DFT results

Task: estimate the r2SCAN ΔSCF on r2SCAN+rVV10 geometries result for an O atom (bonded to C, and to Hf of the surface) of intact adsorbed CoCp(CO)2 on pristine monoclinic HfO2(001) (adsorbed at an areal density of 0.95/nm²) (remark: not checked against measurements; the surface is metastable, as it has a lower form; a bond of the surface opens).
Answer: initial-state part of the O 1s shift (relative to O bonded to C in gaseous CoCp(CO)2) -0.55 eV